First-principles data

Cu₂V₆O₁₅ in P1̄ was studied in DFT (r2SCAN), where its density equals 4.21 g/cm³, its energy above competing phases equals -6 meV/atom, its cohesive energy equals 5.70 eV/atom and its states at Fermi level equals 0.16 per eV per atom.

Sc₃CHS₂ in R3m was studied in r2SCAN+rVV10, where its density equals 3.60 g/cm³, its energy above competing phases equals 15 meV/atom and its cohesive energy equals 5.70 eV/atom.

Within r2SCAN+rVV10, AgCo₂InTe₆ in P2₁ is found to have a density of 6.82 g/cm³, an energy above competing phases of 33 meV/atom, a cohesive energy of 3.29 eV/atom and a states at Fermi level of 0.17 per eV per atom.

TaSn in P3̄m1 was studied in DFT (r2SCAN), where its density equals 9.37 g/cm³, its energy above competing phases equals 82 meV/atom and its cohesive energy equals 5.58 eV/atom.